First-principles data

formula & space group & functional & result & expt. \\
\hline
W$_{2}$B$_{3}$ & Cmcm, #63 & DFT-r2SCAN & density 14.17 g/cm³; cohesion energy 7.09 eV atom⁻¹; DOS(E$_{F}$) 0.354 per eV per atom & - \\
CoW$_{2}$B$_{2}$ & Immm, #71 & r²SCAN+rVV10 & density 14.74 g/cm³; signed distance to the hull of all other phases (positive above) -17 meV atom⁻¹; cohesion energy 7.29 eV atom⁻¹; DOS(E$_{F}$) 0.47 per eV per atom & - \\
NiMg$_{6}$O$_{8}$ & Cmmm, #65 & DFT-r2SCAN & density 3.85 g/cm³; signed distance to the hull of all other phases (positive above) 78 meV atom⁻¹; cohesion energy 5.04 eV atom⁻¹ & - \\
CoSi$_{26}$C$_{27}$ & F-43m, #216 & DFT-r2SCAN & density 3.30 g/cm³; cohesion energy 6.35 eV atom⁻¹ & - \\
AgRh$_{31}$Mg$_{32}$Si$_{32}$ & Cm, #8 & DFT-r2SCAN & density 5.60 g/cm³; signed distance to the hull of all other phases (positive above) 4 meV atom⁻¹; cohesion energy 4.64 eV atom⁻¹; DOS(E$_{F}$) 0.36 per eV per atom & - \\
RhAsTe & P2$_{1}$3, #198 & r²SCAN+rVV10 & density 8.59 g/cm³; signed distance to the hull of all other phases (positive above) -43 meV atom⁻¹; cohesion energy 4.35 eV atom⁻¹ & RhAsTe (pyrite type, Pa-3): density = 8.66 g/cm³ (298 K, X-ray density) \\
Cs$_{16}$OF$_{15}$ & R-3m, #166 & DFT-r2SCAN & density 5.19 g/cm³; signed distance to the hull of all other phases (positive above) 91 meV atom⁻¹; cohesion energy 3.49 eV atom⁻¹ & - \\
Mg$_{2}$GeSiN$_{4}$ & Pmn2$_{1}$, #31 & DFT-r2SCAN & density 3.83 g/cm³; signed distance to the hull of all other phases (positive above) 54 meV atom⁻¹; cohesion energy 4.88 eV atom⁻¹ & - \\
NiCeC$_{2}$ & Amm2, #38 & DFT-r2SCAN & density 7.02 g/cm³; signed distance to the hull of all other phases (positive above) -46 meV atom⁻¹; cohesion energy 6.30 eV atom⁻¹; DOS(E$_{F}$) 0.45 per eV per atom & - \\
4H hexagonal Ag & - & r²SCAN+rVV10 & density 10.57 g/cm³; signed distance to the hull of all other phases (positive above) 3 meV atom⁻¹; cohesion energy 3.17 eV atom⁻¹; DOS(E$_{F}$) 0.26 per eV per atom & Ag (cubic close-packed, Fm-3m): density = 10.5 g/cm³; Ag (fcc, Fm-3m): cohesive energy = 284.6 kJ/mol, or 2.95 eV per atom \\
SnGe$_{7}$ & P-43m, #215 & BEEF-vdW & density 5.01 g/cm³; signed distance to the hull of all other phases (positive above) 30 meV atom⁻¹; DOS(E$_{F}$) 0.05 per eV per atom & - \\
Fe2RhB2 & P4/mbm & DFT-r2SCAN & density 8.21 g/cm³; signed distance to the hull of all other phases (positive above) 152 meV atom⁻¹; cohesion energy 5.59 eV atom⁻¹; DOS(E$_{F}$) 0.62 per eV per atom & - \\
Cd$_{2}$Mg$_{2}$TeSe$_{3}$ & C2, #5 & r²SCAN+rVV10 & density 4.61 g/cm³; signed distance to the hull of all other phases (positive above) 47 meV atom⁻¹; cohesion energy 3.10 eV atom⁻¹ & - \\
1T-PtS$_{2}$ & - & DFT-r2SCAN & density 7.03 g/cm³; signed distance to the hull of all other phases (positive above) -86 meV atom⁻¹; cohesion energy 4.31 eV atom⁻¹ & density = 7.85 g/cm³ (300 K), cohesive energy = 4.25 eV per atom (heats of formation) \\
Ni$_{2}$Co & Immm, #71 & DFT-r2SCAN & density 9.24 g/cm³; signed distance to the hull of all other phases (positive above) 6 meV atom⁻¹; cohesion energy 4.69 eV atom⁻¹; DOS(E$_{F}$) 0.75 per eV per atom & - \\
WTi$_{2}$ & C2/m, #12 & DFT-r2SCAN & density 9.32 g/cm³; signed distance to the hull of all other phases (positive above) 75 meV atom⁻¹; cohesion energy 5.74 eV atom⁻¹; DOS(E$_{F}$) 1.45 per eV per atom & - \\